Simulation summary

We ran transition-state theory on r2SCAN+rVV10 on the reaction aniline → NHPh* + H* (by N-H scission) on bare Ru(10-10) (0.92 nm² cell, gas at 10 Pa) (remark: this method missed its lab check on sticking probabilities; r2SCAN+rVV10's magnetism here may be an artefact; with estimated vibrations) and found that its log10 of the forward prefactor in s⁻¹ at 250 °C, with the adsorbed state as the initial state is 13.1 and its log10 of the surface reaction rate constant relative to the adsorbed state, k in s⁻¹, T = 250 °C is 5.3.
When the reaction O-[C3H9Si]* + HfCl4 → O-HfCl3* + [C3H9Si]Cl at a full inhibitor layer of (dimethylamino)trimethylsilane (bound by SiMe3(NMe2) + H* → SiC3H9* + C2H7N; 2.8 per nm²) on a-SiO₂ with an OH site density of 4.1 sites/nm² (1.45 nm² cell, gas at 10 Pa) is calculated with transition-state theory on r2SCAN+rVV10 (remark: not checked against measurements; one patch of a glass that a learned potential made; the slab has a lower form; with estimated vibrations), the log10 of the forward prefactor in s⁻¹ at 250 °C, with the adsorbed state as the initial state is 11.6 and the log10 of the surface reaction rate constant relative to the adsorbed state, k in s⁻¹, T = 250 °C is -1.5.
When the reaction MoCl5 → MoCl4* + Cl* at a full inhibitor layer of butyl(dimethylamino)dimethylsilane (bound by SiMe2(nBu)(NMe2) → SiC8H20N* + ½ H2; 2.0 per nm²), less one molecule per cell, on bare Mo(110) surface (1.54 nm² cell, gas at 10 Pa) is calculated with transition-state theory on r2SCAN+rVV10 (remark: not checked against measurements; from a constrained structure, not a true saddle; with estimated vibrations), the log10 of the forward prefactor in s⁻¹ at 400 °C, with the adsorbed state as the initial state is 13.2 and the log10 of the surface reaction rate constant relative to the adsorbed state, k in s⁻¹, T = 400 °C is 11.7.
We ran transition-state theory on r2SCAN+rVV10 on the reaction [C2H5O]* + Ru(tmm)(CO)3 → [C2H5O]Ru(tmm)(CO)2* + CO (Ru(tmm)(CO)3 = tricarbonyl(trimethylenemethane)ruthenium) at a full inhibitor layer of ethanol (bound by EtOH + OH* → C2H5O* + H2O; 5.9 per nm²), less one molecule per cell, on a-HfO₂ with an OH site density of 6.7 sites/nm² (1.19 nm² cell, gas at 10 Pa) (remark: not checked against measurements; a higher saddle may lie on the way; from a constrained structure, not a true saddle; one patch of a glass that a learned potential made; the constraint may raise the top; with estimated vibrations) and found that its log10 of the forward prefactor in s⁻¹ at 250 °C, with the adsorbed state as the initial state is 13.2 and its log10 of the surface reaction rate constant relative to the adsorbed state, k in s⁻¹, T = 250 °C is -18.2.